Computed values

| formula | symmetry | method | calculated electronic band gap [eV] |
|---|---|---|---|
| Hf2 O1 Se1 | P6_3/mmc, hexagonal | HSE12s+SOC | 0.00 |
| ordered NiGa0.25Al0.75 | P4/mmm, tetragonal | HSE06 hybrid DFT | 0.00 |